We ran HSE06 (relaxed in HSE06) on Cl_i in a-Ga-Zn-O (Ga:Zn = 1:1) (remark: a learned potential made the glass; not checked against measurements; a lower hop is often missed; one hop doesn't show how mobile it is) and found that its site-to-site σ of the lowest single-hop barrier, Cl moving in charge state -1 is 0.67 eV.
We ran PBE0-D4//rev-vdW-DF2 on solid Ti(C6H6NO)2(OiPr)2 (C6H6NO has SMILES Cc1cccc([O-])n1) (molecular crystal, space group P21/c, 8 formula units per primitive cell) (remark: the same calculation in rev-vdW-DF2 missed its lab check on differences between like compounds) and found that its sublimation energy at 0 K without ZPE is 124.8 kJ/mol, its approximate solid-to-gas enthalpy change at 298 K (static energy change − 2RT) is 119.8 kJ/mol and its D4 dispersion contribution to the static sublimation energy is 127.9 kJ/mol.
We ran r2SCAN+rVV10 on HfO₂:Al,V (9.38 and 9.38 cat%, respectively) in the monoclinic P21/c phase (stress-free, one quasi-random Hf26Al3V3O64 cell) and found that its average effective coordination number of Al is 5.1, its mean bond length at Al sites is 1.893 angstrom, its average effective coordination number of Hf is 6.4, its mean bond length at Hf sites is 2.108 angstrom, its average effective coordination number of V is 4.5 and its mean bond length at V sites is 1.806 angstrom.
When W at the coincidence interface of Ir(111) with Ta-terminated WC-type TaN(0001) (one solute atom per 1.02 nm², matched at 16:13 surface cells, rotated by 13.9°, TaN strained by 2.7% and 2.7%) is calculated with RPBE (remark: not checked against measurements; an idealized interface, with no sites tried inside the TaN), the solute segregation energy to the lowest-energy site from a substitutional site in bulk Ir (negative if bound) is 0.14 eV.
When the reaction Zr(N(CH3)2)2* → Zr(N(CH3)2)* + N(CH3)2* on Al-terminated D023-ZrAl3(110) is calculated with rev-vdW-DF2 (remark: this method puts whole depositions too far uphill), the ΔrE for separately adsorbed species is -0.01 eV.
We ran DFT-r2SCAN on amorphous indium gallium zinc oxide with an atomic ratio of In:Ga:Zn = 1:3:2 (defect-free) (remark: such values missed their lab check; a learned potential made the glass) and found that its average magnitude of the ¹⁷O quadrupole coupling constant C_Q (mean of 8 melt-quenched structures) is 4.19 MHz, its ¹⁷O ⟨abs(C_Q)⟩ (min over 8 quenched cells) is 3.90 MHz, its average magnitude of the ¹⁷O quadrupole coupling constant C_Q, highest of 8 melt-quenched structures is 4.43 MHz, its sample-to-sample 1σ of the mean ¹⁷O quadrupolar coupling strength C_Q, 8 quenched samples is 0.16 MHz, its mean magnitude of the ⁶⁷Zn nuclear quadrupole coupling constant C_Q, averaged over 8 quenched samples is 21.7 MHz and its lowest average absolute ⁶⁷Zn quadrupole coupling constant C_Q of 8 quenched models is 20.0 MHz.
We ran DFT-r2SCAN on an O atom (bonded to 1 In and 2 Ga at 1.83 to 2.20 Å) in amorphous In-Ga-Zn oxide (In:Ga:Zn = 2:1:3) (defect-free, quenched sample 3) (remark: such values missed their lab check; a learned potential made the glass) and found that its ¹⁷O quadrupolar coupling constant C_Q is 3.68 MHz and its ηQ is 0.39.
We ran DFT-HSE06 on a Ga dangling bond (backed by three N) with Zn in place of the Ga near the interface of Al2O3 on Al0.25Ga0.75N(0001) (0.8 Å into the Al0.25Ga0.75N from interface 1, the Ga face, (0001), of Al0.25Ga0.75N against Al2O3) (remark: one site in one model) and found that its net spin magnetic moment in charge state 0 is 0.00 Bohr magnetons, its nearest-neighbour distance of the Zn atom (Zn–N), q = 0 is 1.960 angstrom and its IAO atomic charge of Zn for the defect in charge state 0 is 1.45 e.
When VN (space group Fm3̄m) (in tension along [111], other stresses relaxed) is calculated with DFT-r2SCAN (remark: in r2SCAN the structure is unstable, or nearly so, even before it's strained), the min. V-N distance at max. stress (neighbors defined at zero strain) is 2.33 angstrom and the d_max(V–N) at peak stress over pairs that are neighbors at zero strain is 2.33 angstrom.
When the reaction Rh(CH2CHCHCH2)(Cp)* + O* → Rh(cyclo[CCHCHCHCH])(CH2CHCHCH2)* + OH* on Rh(211) precovered with 7.9 O per nm² (1.78 nm² cell) is calculated with optB88-vdW//rev-vdW-DF2 (remark: the same calculation in rev-vdW-DF2 missed its lab check on clean surfaces' barriers; the barrier may be too high, as the path starts above the reactants' lowest state; the surface itself rearranges; the layer rearranges into a higher form than its reference, and a lower one may exist; the clean surface's cell may differ in width; it binds differently on the clean surface), the transition-state destabilization relative to the clean surface, both energies referenced to the gas (positive = less stable) is 2.78 eV.
When polar o-Hf₀.₅Zr₀.₅O₂ with 12.5% of the cations replaced by Ce (clamped to the polar phase's (111) plane at -2% biaxial strain, in its own lowest orientation, one quasi-random Hf14Zr14Ce4O64 cell) is calculated with r2SCAN+rVV10, the cell volume normalised by the number of cation sites is 33.81 Å³ and the average in-plane normal stress, (σ1 + σ2)/2, tension positive is -7.3 GPa.
When a C atom (in C8H18HfO2; bonded to 3 H and C; one of 6 alike) of the adsorbed product of the step O-H* + O-Hf(OtBu)3* → (O)2Hf(OtBu)2* + tBuOH (earlier: Hf(OtBu)4 binds at O-H and loses OtBu as tBuOH) on hydroxyl-covered monoclinic HfO₂(1̄11) with OH densities of 2.3 nm⁻² (terminal) and 2.3 nm⁻² (bridging) (coverage 0.76 per nm²) is calculated with PBEsol ΔSCF on r2SCAN+rVV10 geometries (remark: not checked against measurements; the product may have lower forms), the core-level C 1s binding-energy shift (relative to C bonded to 3 H and C in gaseous Hf(OtBu)4) is -0.44 eV.
We ran DFT-PBEsol on the band of the Si-O stretch of OH bonded to Si (the lower in wavenumber of 2 such; 8 modes per cell) at the reacting site before the step O-H* + MoO2Cl2 → O-MoO2Cl* + HCl on OH-terminated 4H-SiC(0001) (one OH per surface Si atom) (1.0 nm² cell) (remark: an idealized termination) and found that its mean internuclear distance r of the bonds taking part in the stretch is 1.665 angstrom.
We ran PBEsol on r2SCAN geometries on zirconium replacing niobium (Zr_Nb) in NbSi₂ (space group P6₂22) (remark: not checked against measurements) and found that its solution energy of Zr relative to bulk Zr and bulk Nb is 0.09 eV.
When a 3-atom Mn cluster on bare TiC(100) (lowest form found, unreacted with the surface) is calculated with r2SCAN+rVV10 (remark: this method missed its lab check), the energy gain per atom on clustering of isolated adatoms (positive if clustering is favourable) is 0.67 eV, the energy required to detach a single atom from the cluster onto the bare surface as an isolated adatom is 1.00 eV and the binding energy per atom relative to free atoms (positive = bound) is 2.64 eV.
When a Zn atom (neighbours O at 1.97, 1.99 and 2.03 Å; nearest metal Zn at 2.54 Å; 4.5 Å from the defect) with the most spin in its sphere at an O vacancy holding one H (charge 0; as H on metal; the missing O was bonded to 2 Ga and 1 Zn; nearest metals Ga at 1.9 Å, Ga at 2.1 Å, Zn at 2.5 Å, Zn at 2.8 Å and Zn at 2.8 Å) in a-GaZnO (Ga:Zn = 1:5) is calculated with HSE06 on r2SCAN geometries (remark: not checked against measurements; a learned potential made the glass; it may ionize in a larger cell; the isotropic part lacks core polarization; this form is never the stable one in HSE06), the a_iso(⁶⁷Zn) is 422 MHz, the ⁶⁷Zn hyperfine tensor eigenvalue closest to zero is 409 MHz, the ⁶⁷Zn hyperfine principal value (intermediate in magnitude) is 414 MHz and the ⁶⁷Zn hyperfine tensor eigenvalue of greatest magnitude is 443 MHz.
We ran HSE06 on r2SCAN geometries on an In atom (bonded to 6 O at 2.07 to 2.26 Å) in amorphous indium gallium zinc oxide with an atomic ratio of In:Ga:Zn = 10:1:1 (defect-free, quenched sample 6) (remark: such values missed their lab check, which had only other elements; a learned potential made the glass) and found that its indium-115 quadrupolar coupling C_Q is -94 MHz.
When fluorine replacing antimony (F_Sb) in Al₄Sb₃As (space group P4̄3m) (an ordered alloy) is calculated with DD-RSH-CAM (remark: spin-orbit coupling matters here, and is left out; a charge may not be stable), the (0/-2) thermodynamic transition level above the valence band edge is 1.34 eV and the (0/-2) thermodynamic transition level below the conduction band edge is 0.14 eV.
When an N atom (in C12H33N4Zr; bonded to H, 2 C and Zr) of reacted Zr(NEtMe)4 (turned into C12H33N4Zr (with H from the slab, on Ga and O)) on amorphous InGaZnO4 with 6.9 OH per nm² (coverage 0.43 per nm²) is calculated with r2SCAN on r2SCAN+rVV10 geometries (remark: one small patch, and a learned potential made the glass; the surface is metastable, as it has a lower form; other products may be lower), the N Bader charge (ground state) is -1.19 e, the QTAIM charge of N in the presence of the core hole, including the hole's charge is -1.20 e and the number of electrons gained by the adsorbate on core-hole formation from Bader analysis, which overestimates the charge transfer is 0.10.
When Ga on Zr's site next to La on Zr's site in monoclinic ZrO2 (space group P21/c) (charge -1, spin 1/2, about C1 symmetry, nucleus: Zr with 7 O at 2.03 to 2.37 Å, 2.14 Å from the atom with the most spin) is calculated with PBEsol on HSE06 geometries (remark: this charge is never the stable one; the isotropic part is numerically unsure by about 3 MHz; the isotropic part lacks core polarization), the a_iso(⁹¹Zr) is 9.95 MHz.
We ran DFT-r2SCAN on near-interfacial V_O defect with one H atom added, a-Al₂O₃ on a-InGa₃Zn₂O₈ (2.0 Å into the amorphous Al2O3 from interface 1) (remark: one site in one model; the defect moves or rebonds away from this site; an unsure charge correction; a lower structure may be missing; the passivant doesn't stay bonded at the defect; includes a wider rearrangement of the stack; not checked against measurements) and found that its H binding energy relative to interstitial H 4.1 Å into a-Al₂O₃, positive if bound, EF at the VBM of a-InGa₃Zn₂O₈ is 0.39 eV and its binding energy relative to interstitial H 4.1 Å into amorphous Al₂O₃, bound positive, Fermi level at the amorphous InGa₃Zn₂O₈ conduction band edge is 0.39 eV.
When the reaction 1/2 F2(g) → F(surface) on initially unpassivated iridium (100) surface with fluorine adsorbed to an areal density of 0.9 atoms/nm² (1.18 nm² cell) is calculated with RPBE//r2SCAN+rVV10 (remark: r2SCAN+rVV10 missed its lab check), the avg. reaction energy, zero to current coverage is -2.35 eV.
We ran rev-vdW-DF2//r2SCAN+rVV10 on the reaction Hf* + DME(g) → Hf(DME)* (DME = 1,2-dimethoxyethane) at a top Hf atom (originally bonded to 6 F) on (100)-oriented HfF₄ surface (1.52 nm² cell) (remark: not checked against measurements) and found that its ligand uptake energy (negative = exothermic) is -1.56 eV.
When a vacancy on the oxygen sublattice next to calcium replacing aluminum (V_O–Ca_Al) in sapphire (Al₂O₃) (charge 0, spin 1/2, about C1 symmetry, nucleus: Al with 5 O at 1.76 to 1.98 Å, 3.79 Å from the atom with the most spin) is calculated with DD-PBE0 on HSE06 geometries, the quadrupole coupling constant CQ(²⁷Al) is 6.26 MHz and the spin density integrated over the atom's Voronoi cell is 0.080 electrons.
We ran DD-r2SCAN on a vacancy on the zinc sublattice next to silver replacing zinc (V_Zn–Ag_Zn) in ZnO (net spin 1 μB at charge -2 and 0 μB at charge -3) (remark: the pair isn't bound at some charges; other motions may carry the capture; such barriers missed their lab check, and real ones can be far lower) and found that its hole capture barrier from Marcus theory (initial charge state -3) is 0.67 eV.
We ran DFT-HSE06 on substitutional Sb on the Se site in freestanding 1T-SnSe₂ monolayer (remark: a charge is only barely stable; such values missed their lab check) and found that its (+1/-1) thermodynamic transition level above the valence band edge is 1.29 eV, its (+1/-1) thermodynamic transition level below the conduction band edge is 0.23 eV and its defect level ε(+1/-1) with respect to the vacuum level is -5.29 eV.
When an O atom (bonded to 3 Ga; 3.30 Å from the defect) (the lower in shift of 2 such) at interstitial H (charge -1; as H on metal; nearest metals Ga at 1.6 Å, Ga at 2.8 Å, Ga at 2.9 Å, Ga at 3.0 Å and Ga at 3.2 Å) in amorphous Ga2O3 is calculated with DFT-r2SCAN (remark: not checked against measurements; a learned potential made the glass; usually not the lowest form at this charge; without the cell's charged background, about 0.2 eV higher per unit of positive charge; with the core hole its sign may differ), the initial-state ΔBE(O 1s) vs. the O mean in the defect-free film is 0.18 eV and the initial-state O 1s core-level binding energy shift relative to the same atom in the defect-free structure is -0.11 eV.
When substitutional C on the Si site near the SiO₂/4H-SiC(112̄0) interface (2.1 Å into the amorphous SiO2 from interface 2, at a site bonded to 4 O, Fermi level at the VBM of 4H-SiC, against graphite and Si) is calculated with DFT-r2SCAN (remark: one site in one model; not converged with the cell's size; not checked against measurements), the defect formation energy E_f for q = +2 is 6.77 eV.
We ran DFT (LDA) on HfO₂:La,V (9.38 and 9.38 cat%, respectively) in the monoclinic P21/c phase (stress-free, one quasi-random Hf26La3V3O64 cell) and found that its direction-averaged clamped-strain static permittivity is 23.9, its minimum principal value of the static relative permittivity tensor at fixed strain is 19.6, its intermediate principal static κ at fixed strain is 25.2 and its largest principal static relative permittivity ε^S is 26.8.
When a vacancy on the nitrogen sublattice next to manganese replacing gallium (V_N–Mn_Ga) in GaN (charge 0, spin 5/2, about Cs symmetry, nucleus: Ga with 4 N at 1.94 to 1.97 Å, 5.13 Å from the atom with the most spin) is calculated with r2SCAN on HSE06 geometries (remark: the isotropic part lacks core polarization; in a test radical the isotropic part was over 25% off the all-electron value), the ⁶⁹Ga isotropic hyperfine coupling is 6.44 MHz and the dipolar hyperfine coupling T(⁶⁹Ga) (A∥ = A_iso + 2T) is 0.62 MHz.
We ran r2SCAN+rVV10 on the band of the Si-Si stretch of SiH3 bonded to Si (mixed with the motion of the slab's own bonds; one mode per cell) at the reacting site after the step SiH3CH3(g) → SiH3* + CH3* (at the two atoms of one dimer (bare Si and bare Si)) on otherwise H-terminated Si(001)-2×1 (2.4 nm² cell) (remark: the product may have lower forms) and found that its harmonic normal-mode frequency is 470 cm^-1 and its harmonic vibrational frequency upon H-to-D isotopic substitution is 458 cm^-1.
We ran DFT-r2SCAN on a freestanding (100) thin film (t = 1.1 nm) of AuAl₂ (space group Fm3̄m) (7 atomic layers, both faces Al-terminated) (remark: this method missed its lab check on elements' work functions) and found that its electron work function is 4.38 eV.